* a-SiO₂ surface at a coverage of 4.1 OH/nm², band of the Si-O stretch of OH bonded to Si (mixed with the bend of OH bonded to Si; motion of the slab's own bonds; the higher in wavenumber of 2 such; one mode per cell) at the reacting site after the step O-H* + O-SiMe2(NMe2)* → (O)2SiMe2* + HNMe2 (earlier: SiMe2(NMe2)2 binds at O-H and loses NMe2 as HNMe2), slab model with a cell area of 1.5 nm²: r2SCAN+rVV10 (remark: one small patch, and a learned potential made the glass; the product may have lower forms) mean length of the stretching bonds 1.602 Å, Cartesian force constant between the bond's two atoms (along the bond) 31.0 eV/Å², share of the named motion in the band 39 %